| Crystal | Space group | Theory | Result |
|---|---|---|---|
| TiSiC2 | P3m1 | rev-vdW-DF2 | conduction-band effective mass 0.85 m0 |
| Cs2K2Mn3O5 | P-1, #2 | DFT (r2SCAN) | magnetic moment per atom 0.00 μB/atom |